Tl2SCl6 (No. 225) was studied in GGA-PBEsol, where its lowest optical-branch frequency at the BZ center (negative for an imaginary mode) equals 27.97 1/cm, its average ε_∞ equals 5.162, its n_∞ (orientational average) equals 2.272 and its optical birefringence (extraordinary minus ordinary) equals 0.000.
MgCd2S2Se (Imm2) (at 1 GPa) was studied in r²SCAN, where its lowest optical-branch frequency at the BZ center (negative for an imaginary mode) equals 48.70 1/cm.
Within r²SCAN, CrNi4 (No. 87) is found to have a lowest optical-branch frequency at the BZ center (negative for an imaginary mode) of 209.8 1/cm.
Within HSE, SnGe4Si (No. 44) (at 1.5 GPa) is found to have a lowest optical-branch frequency at the BZ center (negative for an imaginary mode) of 64.91 1/cm.
WAl (No. 227) was studied in r²SCAN, where its lowest optical-branch frequency at the BZ center (negative for an imaginary mode) equals 157.0 1/cm and its electron MFP at 300 K equals 15.72 nm.
Within r²SCAN, GaBP2 (No. 156) (+2% uniaxial strain along [1-100]) is found to have a lowest optical-branch frequency at the BZ center (negative for an imaginary mode) of 128.7 1/cm, a lattice thermal conductivity at 300 K, averaged over x, y and z of 46.72 W/mK, an in-plane (⊥ c) lattice thermal conductivity at 300 K of 47.97 W/mK, a c-axis lattice thermal conductivity at 300 K of 44.21 W/mK and a κ_l,avg (300 K, no isotope scattering) of 49.96 W/mK.
In2CdF4 (I4/mmm) (+3.6% biaxial strain in the (001) plane) was studied in optB88-vdW, where its lowest optical-branch frequency at the BZ center (negative for an imaginary mode) equals 48.94 1/cm.
BaSrCrTaO6 (F-43m) (at 2 GPa) was studied in HSE12 (remark: not the ground state), where its lowest optical-branch frequency at the BZ center (negative for an imaginary mode) equals 88.59 1/cm.
Mn2AlB2 MAB phase (Cmmm) (+2% uniaxial strain along [100]) was studied in GGA-PBEsol, where its lowest optical-branch frequency at the BZ center (negative for an imaginary mode) equals 222.2 1/cm.
Within MACE-MPA-0 (machine-learned potential), Sc3Ir2Cu (No. 65) is found to have a lowest optical-branch frequency at the BZ center (negative for an imaginary mode) of 43.09 1/cm.
TaPtSe3Te (No. 8) was studied in r2SCAN+D3(BJ), where its lowest optical-branch frequency at the BZ center (negative for an imaginary mode) equals 68.16 1/cm.
PtAu3 (No. 12) was studied in MACE-MPA-0 (machine-learned potential), where its lowest optical-branch frequency at the BZ center (negative for an imaginary mode) equals 60.28 1/cm.
Within GGA-PBEsol, Cd3Be2Se2Te3 (No. 160) is found to have a lowest optical-branch frequency at the BZ center (negative for an imaginary mode) of 20.50 1/cm.
CsO3Cl (No. 160) was studied in GGA-PBEsol, where its lowest optical-branch frequency at the BZ center (negative for an imaginary mode) equals 71.37 1/cm.
Within HSE06+D3(BJ), Ca3Sb2S4Te2 (No. 166) (-1.5% biaxial strain in the (0001) plane) is found to have a lowest optical-branch frequency at the BZ center (negative for an imaginary mode) of 30.14 1/cm.
InAlPAs (Pmm2) was studied in HSE, where its lowest optical-branch frequency at the BZ center (negative for an imaginary mode) equals 51.88 1/cm.
Nb3N (No. 187) was studied in r²SCAN, where its lowest optical-branch frequency at the BZ center (negative for an imaginary mode) equals -62.18 1/cm.
Within GGA-PBEsol, ordered Sc0.5In0.25Al0.25N (No. 166) is found to have a lowest optical-branch frequency at the BZ center (negative for an imaginary mode) of 119.2 1/cm, an average ε_∞ of 8.529, an orientation-averaged linear thermal expansion coefficient α_L(300 K) of 8.797 ppm/°C, a basal-plane linear expansion coefficient α_⊥ at 300 K of 8.767 ppm/°C, a c-axis coefficient of thermal expansion (CTE) at 300 K of 8.857 ppm/°C and a Grüneisen parameter at 300 K of 1.915.
InGa5Sb6 (No. 156) (-3% biaxial strain in the (10-10) plane) was studied in r²SCAN (remark: doubtful: differences from other cells or methods may come from unequal k-meshes, smearings or other settings), where its lowest optical-branch frequency at the BZ center (negative for an imaginary mode) equals 24.99 1/cm.
Na2LiTlI4 (No. 65) (-0.5% biaxial strain in the (010) plane) was studied in LDA, where its lowest optical-branch frequency at the BZ center (negative for an imaginary mode) equals 33.01 1/cm, its average ε_∞ equals 4.714 and its n_∞ (orientational average) equals 2.171.
Within PET-OMat-S (machine-learned potential), ordered GeS0.25Se0.5Te0.25 (No. 123) is found to have a lowest optical-branch frequency at the BZ center (negative for an imaginary mode) of -136.2 1/cm.
NaCuCdS2 (No. 156) was studied in GGA-PBEsol, where its lowest optical-branch frequency at the BZ center (negative for an imaginary mode) equals 44.45 1/cm.
ZnSn2 (No. 225) was studied in PET-OMat-S (machine-learned potential), where its lowest optical-branch frequency at the BZ center (negative for an imaginary mode) equals 64.62 1/cm.
GaAl2As3 (No. 119) (+1.2% biaxial strain in the (110) plane) was studied in GGA-PBEsol, where its lowest optical-branch frequency at the BZ center (negative for an imaginary mode) equals 77.31 1/cm, its lattice thermal conductivity at 300 K, averaged over x, y and z equals 35.98 W/mK, its in-plane (⊥ c) lattice thermal conductivity at 300 K equals 39.20 W/mK and its κ_l,avg (300 K, no isotope scattering) equals 36.33 W/mK.